DFT results

Stillinger-Weber (force field) predicts that Cd2Hg2SeTe3 (P3m1) has a bulk modulus B0 of 44 GPa. MACE-MPA-0 (machine-learned potential) gives the Ti-Ag compound Ti₂Ag (No. 139) (uniaxial strain ∥ [100]: -2%) a V/N of 17 Å³ per atom.